Q: What does r²SCAN+rVV10 give for a 5-layer stack of WS2 in AbA BcB CbC AcA CbC stacking (sites lettered from the bottom, anions in capitals) (remark: not checked against measurements)?
A: The interlayer binding energy (per interface) is 22.42 meV/Å², the electrostatic potential step (vacuum above minus below) is -53.0 mV and the out-of-plane 2D polarization (positive upward) is -0.469 pC/m.

Q: What does rev-vdW-DF2 give for a parallel bilayer of InSe sliding from AbbA BccB to AbbA CaaC stacking (at +4% biaxial strain, sites lettered from the bottom, anions in capitals) (remark: not checked against measurements; sensitive to the choice of valence shells)?
A: The interlayer binding energy is 16.14 meV/Å², the sliding barrier is 26.36 meV per unit cell, the sliding barrier per area is 1.729 meV/Å² and the peak interlayer shear stress is 360 MPa.

Q: What does optB86b-vdW give for an antiparallel bilayer of GaSe-type AlS on H-MoTe2 sliding from AbA BaaB to AbA CbbC stacking (sites lettered from the bottom, anions in capitals, strained to a common lattice) (remark: not checked against measurements; sensitive to the choice of valence shells)?
A: The interlayer binding energy (in AbA BaaB stacking) is 21.49 meV/Å², the sliding barrier (out of AbA BaaB stacking) is 20.07 meV per unit cell, the sliding barrier per area (out of AbA BaaB stacking) is 1.849 meV/Å², the sliding barrier (out of AbA CbbC stacking) is 6.41 meV per unit cell and the peak interlayer shear stress (out of AbA BaaB stacking) is 384 MPa.

Q: What does rev-vdW-DF2 give for antiparallel bilayer ZrSe$_2$ sliding from AbC AcB to AbC BaC stacking (at -4% biaxial strain, sites lettered from the bottom, anions in capitals) (remark: not checked against measurements; rough, as the gap is nearly or fully closed; sensitive to the choice of valence shells)?
A: The interlayer binding energy is 21.17 meV/Å², the sliding barrier is 12.15 meV per unit cell, the sliding barrier per area is 1.072 meV/Å² and the peak interlayer shear stress is 257 MPa.

Q: What does LDA give for a 5-layer stack of BN in Ab Bc Ca Bc Cb stacking (sites lettered from the bottom, anions in capitals) (remark: not checked against measurements; the LDA lacks long-range dispersion)?
A: The interlayer binding energy (per interface) is 10.22 meV/Å².

Task: estimate the LDA result for a 4-layer stack of H-MoTe2 in AbA BaB AcA CaC stacking (sites lettered from the bottom, anions in capitals) (remark: not checked against measurements; the LDA lacks long-range dispersion).
Answer: interlayer binding energy (per interface) 14.93 meV/Å²

Q: What does optB86b-vdW give for a bilayer of GaSe-type Ga2SSe (Se-Ga-Ga-S from the bottom) on H-MoTe2 sliding from AbA BaaB to AbA CbbC stacking (sites lettered from the bottom, anions in capitals, strained to a common lattice) (remark: not checked against measurements; sensitive to the choice of valence shells)?
A: The interlayer binding energy (in AbA BaaB stacking) is 21.92 meV/Å², the sliding barrier (out of AbA BaaB stacking) is 23.15 meV per unit cell, the sliding barrier per area (out of AbA BaaB stacking) is 2.066 meV/Å², the sliding barrier (out of AbA CbbC stacking) is 7.29 meV per unit cell and the peak interlayer shear stress (out of AbA BaaB stacking) is 423 MPa.

Q: What does optB86b-vdW give for a bilayer of MoSSe (S-Mo-Se from the bottom) sliding from AbA BaB to AbA CbC stacking (sites lettered from the bottom, anions in capitals) (remark: not checked against measurements; sensitive to the choice of valence shells)?
A: The interlayer binding energy (in AbA BaB stacking) is 25.34 meV/Å², the sliding barrier (out of AbA BaB stacking) is 23.85 meV per unit cell, the sliding barrier per area (out of AbA BaB stacking) is 2.647 meV/Å², the sliding barrier (out of AbA CbC stacking) is 5.25 meV per unit cell and the peak interlayer shear stress (out of AbA BaB stacking) is 582 MPa.

Q: What does LDA give for a 4-monolayer WSe$_2$ film with an AbA BaB AcA CaC layer arrangement (sites lettered from the bottom, anions in capitals) (remark: not checked against measurements; the LDA lacks long-range dispersion)?
A: The interlayer binding energy (per interface) is 13.11 meV/Å².

Q: What does LDA give for a 5-layer stack of MoS2 in AbA BcB CbC BaB AcA stacking (sites lettered from the bottom, anions in capitals) (remark: not checked against measurements; the LDA lacks long-range dispersion)?
A: The interlayer binding energy (per interface) is 12.66 meV/Å².

Q: What does LDA give for a bilayer of H-WSTe (Te-W-S from the bottom) on MoSe2 sliding from AbA BcB to AbA CaC stacking (sites lettered from the bottom, anions in capitals, strained to a common lattice) (remark: not checked against measurements; the LDA lacks long-range dispersion)?
A: The interlayer binding energy (in AbA CaC stacking) is 13.78 meV/Å².

Q: What does optB86b-vdW give for a bilayer of WSSe (Se-W-S from the bottom) on MoSSe (Se-Mo-S from the bottom) sliding from AbA BaB to AbA CbC stacking (sites lettered from the bottom, anions in capitals, strained to a common lattice) (remark: not checked against measurements; sensitive to the choice of valence shells)?
A: The interlayer binding energy (in AbA BaB stacking) is 25.47 meV/Å², the sliding barrier (out of AbA BaB stacking) is 24.82 meV per unit cell, the sliding barrier per area (out of AbA BaB stacking) is 2.750 meV/Å², the sliding barrier (out of AbA CbC stacking) is 4.71 meV per unit cell and the peak interlayer shear stress (out of AbA BaB stacking) is 597 MPa.

Task: estimate the r²SCAN+rVV10 result for polar α-In$_2$Se$_3$-type monolayer Ga$_2$Se$_3$ covered with a monolayer of SnS$_2$ (1×1 on 1×1 cells, the polar layer strained to fit, the polar layer's dipole towards SnS2, which lies on its fourfold side) (remark: not checked against measurements; rough, as the gap is nearly or fully closed).
Answer: interlayer binding energy 16.34 meV/Å², interlayer spacing between the facing atomic planes 3.180 Å and electron transfer from the polar layer to SnS2 11.82 ×10¹² cm⁻²

Q: What does optB86b-vdW give for a bilayer of α-In2Se3-type Ga2S3 (fourfold side down) sliding from AbBcA BcCaB to AbBcA CaAbC stacking (sites lettered from the bottom, anions in capitals) (remark: not checked against measurements; sensitive to the choice of valence shells)?
A: The interlayer binding energy (in AbBcA BcCaB stacking) is 20.03 meV/Å² and the peak interlayer shear stress (out of AbBcA BcCaB stacking) is 361 MPa.

Task: estimate the r²SCAN+rVV10 result for a bilayer of PtSSe (S-Pt-Se from the bottom) on H-MoTe2 sliding from AbA BcA to AbA CaB stacking (sites lettered from the bottom, anions in capitals, strained to a common lattice) (remark: not checked against measurements).
Answer: interlayer binding energy (in AbA BcA stacking) 22.09 meV/Å², sliding barrier (out of AbA BcA stacking) 32.86 meV per unit cell, sliding barrier per area (out of AbA BcA stacking) 2.975 meV/Å², sliding barrier (out of AbA CaB stacking) 15.72 meV per unit cell and peak interlayer shear stress (out of AbA BcA stacking) 678 MPa

Q: What does LDA give for the AbBcA BaCcB → AbBcA CbAaC sliding pathway of bilayer α-In$_2$Se$_3$ with its four-coordinate sides on the outside (at +4% biaxial strain, sites lettered from the bottom, anions in capitals) (remark: not checked against measurements; rough, as the gap is nearly or fully closed; the LDA lacks long-range dispersion)?
A: The interlayer binding energy is 13.13 meV/Å².